First-principles data

copper zinc germanium sulfide (Cu2ZnGeS4) [Ama2]
functional: optB88-vdW
density of electronic states g(E) within roughly 0.4 eV on either side of the Fermi level: 0.318 states/eV per atom

lanthanum yttrium oxide (LaYO3) [R-3]
functional: HSE06 hybrid DFT
cell length a: 5.962 Å
c-axis lattice parameter: 15.53 Å
mass density: 5.747 g/cm^3
average nearest-neighbor distance: 2.275 Å
distance from oxygen to the closest atom in its first coordination shell: 2.253 Å
maximum distance from O to its first-shell neighbors: 2.533 Å

Cd3 S1 Se2 [P3m1]
functional: HSE06 hybrid DFT
computed E_g: 1.54 eV

Y4SeS2 [R-3m]
functional: rev-vdW-DF2
density of electronic states g(E) within roughly 0.2 eV on either side of the Fermi level: 0.536 states/eV per atom